Computed values

amorphous In-Ga oxide (In:Ga = 1:2), In atom (bonded to 5 O at 2.04 to 2.26 Å), defect-free, quenched sample 3; r2SCAN (remark: such values missed their lab check, which had only other elements; a learned potential made the glass); quadrupole coupling C_Q of ¹¹⁵In -169 MHz; field-gradient asymmetry η 0.58
HfN (hafnium mononitride) in No. 225, bound He–vacancy pair, with the vacancy on the Hf site,, He next to 6 N, including the vacancy's formation, He taken from He gas, removed Hf referred to the pure element; r2SCAN (remark: not checked against measurements); solution energy (without zero-point energy) 2.03 eV; solution energy (with zero-point energy) 2.12 eV
transformation of HCl plus Ge(OH)2(GeH3)(OGeH3) into GeH3(OH) plus GeCl(OH)2(GeH3) under aqueous conditions, undissociated molecules at 1 mol/L in pure water, no explicit solvent; LC-ωPBE-D3(BJ)/SMD//B3LYP-D4 (remark: checked against only a few measurements); Gibbs energy of reaction at 25 °C -35.7 kJ/mol
amorphous In-Zn oxide (In:Zn = 2:1), In atom (bonded to 5 O; 3.07 Å from the defect) at interstitial H (charge -1; as H on metal; nearest metals Zn at 1.6 Å, Zn at 1.8 Å, Zn at 2.9 Å, In at 2.9 Å and In at 3.1 Å); r2SCAN (remark: not checked against measurements; a learned potential made the glass; usually not the lowest form at this charge; without the cell's charged background, about 0.2 eV higher per unit of positive charge; with the core hole its sign may differ); initial-state In 1s binding-energy shift (relative to its element's mean in the defect-free film) 0.01 eV; initial-state In 1s binding-energy shift (relative to the same atom without the defect) 0.11 eV
Al(CH3)3Cl_ads + MoCl4_ads → Al(CH3)2Cl_ads + Mo(CH3)Cl4_ads over Mo(111); harmonic transition-state theory on optB88-vdW//rev-vdW-DF2 (remark: the same calculation in rev-vdW-DF2 missed its lab check on barriers; the path may rise further; the barrier may be far too high, as the path may not begin at the reactant's lowest pose; only an estimate, as no saddle converged; further bonds break past the saddle); log10 of the forward rate constant in s⁻¹ (200 °C, per site at unit coverages) 6.6; log10 of the forward rate constant in s⁻¹ (300 °C, per site at unit coverages) 7.6; log10 of the forward rate constant in s⁻¹ (400 °C, per site at unit coverages) 8.2; log10 of the backward rate constant in s⁻¹ (300 °C, per site at unit coverages) -2.5
TiC (titanium monocarbide) in No. 225, vacancy-assisted Os migration, on C's site, paired with a vacancy of C; optB86b-vdW on r²SCAN geometries (remark: not checked against measurements; an upper bound; activation energies built on it missed their lab check); migration barrier (in all three dimensions) 1.90 eV; top of the highest hop in which the guest moves (above the lowest guest-vacancy pair) 0.80 eV
α-quartz silicon dioxide in No. 154, (K_i + C_O) complex, net spin 1 μB at charge +2 and 2 μB at charge +1, in a metastable form at charge +1; DD-r²SCAN (remark: it has rearranged away from the named sites; one vibration describes it poorly; such values missed their lab check); Huang Rhys factor (charge +2, from the geometry of charge +1) 47; effective phonon energy (charge +2, along the +2/+1 configuration coordinate) 46 meV; Huang Rhys factor (charge +1, from the geometry of charge +2) 250; effective phonon energy (charge +1, along the +2/+1 configuration coordinate) 20 meV; emission width at 0 K (electron capture at charge +2) 0.73 eV
the gas-phase reaction MoH2Cp2 + Si(CH3)(OSiH3)3 → MoH2(CH3)Cp + Si(OSiH3)3(cyclo[CHCHCHCHCH]), second reactant: a molecular model of a methyl; surface modeled: a low-k organosilicate; ωB97M-V//ωB97X-D3(BJ); Eckart tunneling factor at the highest transition state (100 °C) 1; Eckart tunneling factor at the highest transition state (200 °C) 1; Eckart tunneling factor at the highest transition state (300 °C) 1; Eckart tunneling factor at the highest transition state (400 °C) 1
reaction HfCp2Cl2* + H* → HfCpCl2* + CpH* on Si-terminated HfSi(210) (axes b < c < a); optB88-vdW//rev-vdW-DF2 (remark: this method puts whole depositions too far uphill); reaction energy (each species adsorbed separately) -0.07 eV
cubic yttria, (N_O + N_O) complex, charge +3, spin 1/2, about C1 symmetry, nucleus: N with 1 N at 1.18 Å and 3 Y at 2.42 to 2.78 Å, part of the defect, 1.18 Å from the atom with the most spin; HSE06; net p spin on the atom (in its PAW sphere) 0.264 electrons
CH3 on the Ru(0001) surface at a 2,4-dimethylpentadienyl precoverage of 1.3 nm⁻², 1.59 nm² cell, dmpd: 2,4-dimethylpentadienyl; RPBE//rev-vdW-DF2 (remark: the same calculation in rev-vdW-DF2 missed its lab check on clean surfaces; the clean surface's cell may differ in width); change in adsorption energy from the clean surface (positive if weaker) 0.18 eV
CH3C(O)2CHC(O)O* dissociation to CH3C(O)2CHCO* + O* at the (100) surface of rhodium; RPBE//rev-vdW-DF2 (remark: not checked against measurements); reaction energy (each species adsorbed separately) -0.05 eV
RhAl (rhodium aluminide) in No. 221, titanium atoms randomly occupying aluminum lattice sites, 11.8 per 100 lattice sites, or 24% of the Al sites; PBEsol; shortest distance from Ti to the nearest Ti 3.01 Å; shortest distance from Ti to the nearest Al 2.94 Å; shortest distance from Ti to the nearest Rh 2.55 Å; shortest distance from Al to the nearest Al 2.96 Å; shortest distance from Al to the nearest Rh 2.57 Å; shortest distance from Rh to the nearest Rh 2.94 Å
diamond cubic silicon, (Pt_Si + Bi_Si) complex, net spin 0 μB at charge +1 and 1 μB at charge 0; HSE06 (remark: the spin is unsure; such values missed their lab check); relaxation energy (charge +1, from the geometry of charge 0) 0.22 eV; Huang Rhys factor (charge +1, from the geometry of charge 0) 18; effective phonon energy (charge +1, along the +1/0 configuration coordinate) 12 meV; relaxation energy (charge 0, from the geometry of charge +1) 0.19 eV; Huang Rhys factor (charge 0, from the geometry of charge +1) 16; effective phonon energy (charge 0, along the +1/0 configuration coordinate) 12 meV
alpha-aluminum oxide, (Ge_Al + Ca_Al) complex, charge +2, spin 1, about C1 symmetry, nucleus: Al with 6 O at 1.80 to 2.19 Å, 2.19 Å from the atom with the most spin; r²SCAN on HSE06 geometries (remark: the isotropic part lacks core polarization); isotropic ²⁷Al hyperfine coupling a -8.88 MHz; axial ²⁷Al hyperfine coupling b (A∥ = a + 2b) 0.15 MHz
single Br atom on suspended graphene containing a 21.8° pentagon-heptagon tilt grain boundary, where it lands; rev-vdW-DF2 on r²SCAN+rVV10 geometries (remark: the spin state depends on the k-mesh); net spin moment 0.90 μB
amorphous ternary oxide containing gallium and zinc in a mole ratio of 1 to 1, Zn atom (bonded to 4 O; 3.30 Å from the defect) at an O vacancy (charge +2; the missing O was bonded to 2 Ga and 1 Zn; nearest metals Zn at 2.0 Å, Ga at 2.2 Å, Ga at 2.9 Å, Zn at 3.3 Å and Ga at 3.5 Å); r2SCAN (remark: such values missed their lab check; a learned potential made the glass); quadrupole coupling C_Q of ⁶⁷Zn 24.8 MHz; field-gradient asymmetry η 0.40
hydroxylated monoclinic HfO2(-111), with 2.3 terminal OH and 2.3 bridging OH per nm², band of the O-H stretch of OH bonded to Hf (one mode per cell) at the reacting site before the step O-H* + O-Hf(OH)3* → (O)2Hf(OH)2* + H2O (earlier: HfCl4 binds at O-H and loses Cl as HCl, then H2O replaces the grafted group's Cl with OH, releasing HCl (three times)), 1.3 nm² cell; rev-vdW-DF2 (remark: not checked against measurements); infrared intensity (per cell, field normal to the surface) 120 km/mol
AlH2(acac) adsorbed on Al/Cu-terminated η2-CuAl(001) (axes b < c < a), acac: acetylacetonate; RPBE//rev-vdW-DF2 (remark: the same calculation in rev-vdW-DF2 missed its lab check); adsorption energy (negative if bound) -1.10 eV; formation energy (against Al(s), CH4(g), H2O(g) and H2(g)) 4.08 eV
substitutional H on an O site in amorphous indium hafnium oxide (In/Hf = 5/1), mean over sites; HISS + transition-state theory with r²SCAN prefactors (remark: a learned potential made the glass; not checked against measurements; in r2SCAN it would probably ionise first at some sites); log10 of the lowest-barrier hop's rate per second (charge +1, H moves among the metals, at 100 °C) -4.8; log10 of the lowest-barrier hop's rate per second (charge +1, H moves among the metals, at 250 °C) 0.2; log10 of the lowest-barrier hop's rate per second (charge +1, H moves among the metals, at 400 °C) 2.9
gas-phase dissociation TiCp(NH2)2 → Ti(NH2)2 + Cp; CCSD(T)//ωB97X-D3(BJ) (remark: not checked against measurements); bond dissociation energy at 0 K 4.50 eV
Zn_5 cluster on H-terminated 4H-SiC(0001) (one H per top-layer Si atom), lowest heaped or upright form; r²SCAN+rVV10; shortest Zn-Zn distance within the cluster 2.55 Å; shortest distance to a surface H atom 2.88 Å; net Bader charge on the cluster 0.07 e; net Hirshfeld spin moment on the cluster 0.0 μB; adhesion energy against the free cluster frozen in this shape (positive if bound) 0.46 eV
A-lanthana, Sc_La center, charge -1, spin 1/2, about Cs symmetry, nucleus: Sc with 4 O at 2.00 to 2.02 Å, part of the defect, 3.52 Å from the atom with the most spin; r²SCAN on HSE06 geometries (remark: not checked against measurements; the cell is far too small for this state); quadrupole coupling eQVzz/h of ⁴⁵Sc -33.0 MHz
wurtzite AlN in P63mc, Y on Al's site next to a vacancy of Al, charge 0, spin 3/2, about Cs symmetry, nucleus: Al with 4 N at 1.87 to 1.88 Å, 1.88 Å from the atom with the most spin, mean of 2 alike; DD-PBE0 on HSE06 geometries (remark: the sign means little, as η is near 1); quadrupole coupling eQVzz/h of ²⁷Al 2.76 MHz